| crystal | symmetry | case | functional | result | measured |
|---|---|---|---|---|---|
| MnFe3 | P63/mmc | - | MEAM (force field) | elastic stiffness constant C44 39.58 GPa; ν_VRH 0.373; polycrystalline longitudinal sound velocity 5.314 km s⁻¹; transverse elastic wave velocity in the polycrystal 2.395 km s⁻¹; Debye temperature (elastic) 352.3 K | - |
| ZrCo2As2 | P-3m1 | - | MACE-MPA-0 (machine-learned potential) | elastic stiffness constant C44 60.22 GPa; ν_VRH 0.323; polycrystalline longitudinal sound velocity 5.284 km s⁻¹; transverse elastic wave velocity in the polycrystal 2.700 km s⁻¹; Debye temperature (elastic) 357.1 K | - |
| wurtzite InAs | P63mc | - | r2SCAN | elastic stiffness constant C44 23.06 GPa; ν_VRH 0.289; hardness (Vickers, empirical estimate) 4.289 GPa; polycrystalline longitudinal sound velocity 4.160 km s⁻¹; transverse elastic wave velocity in the polycrystal 2.266 km s⁻¹; Debye temperature (elastic) 246.4 K | InAs (F-43m): Poisson's ratio = 0.3, microindentation hardness = 380 kgf/mm², or 3.73 GPa, longitudinal speed of sound = 4.28 km/s, transverse speed of sound = 2.35 km/s; InAs (cubic, F-43m): Debye temperature = 251 K |
| AuIn3Zr2 | R-3m | - | PET-OMat-S (machine-learned potential) | elastic stiffness constant C44 50.97 GPa; ν_VRH 0.286; polycrystalline longitudinal sound velocity 4.233 km s⁻¹; transverse elastic wave velocity in the polycrystal 2.317 km s⁻¹; Debye temperature (elastic) 276.5 K | - |
| Mn3Ti5 | P4/mmm | - | PET-OMat-S (machine-learned potential) | elastic stiffness constant C44 18.20 GPa; ν_VRH 0.381; polycrystalline longitudinal sound velocity 5.582 km s⁻¹; transverse elastic wave velocity in the polycrystal 2.450 km s⁻¹; Debye temperature (elastic) 339.4 K | - |
| CaOsPtSi2 | I-4m2 | - | SevenNet-l3i5 (machine-learned potential) | elastic stiffness constant C44 45.30 GPa; ν_VRH 0.346; polycrystalline longitudinal sound velocity 4.593 km s⁻¹; transverse elastic wave velocity in the polycrystal 2.226 km s⁻¹; Debye temperature (elastic) 287.8 K | - |
| In2MgS3 | P-3m1 | cell parameters taken from MgY2S3 | PET-OMat-S (machine-learned potential) | elastic stiffness constant C44 33.94 GPa; ν_VRH 0.313; polycrystalline longitudinal sound velocity 4.945 km s⁻¹; transverse elastic wave velocity in the polycrystal 2.581 km s⁻¹; Debye temperature (elastic) 315.6 K | - |
| Ag2HfRh4Si | P4/mmm | - | r2SCAN | elastic stiffness constant C44 66.32 GPa; ν_VRH 0.386; polycrystalline longitudinal sound velocity 4.836 km s⁻¹; transverse elastic wave velocity in the polycrystal 2.087 km s⁻¹; Debye temperature (elastic) 285.0 K | - |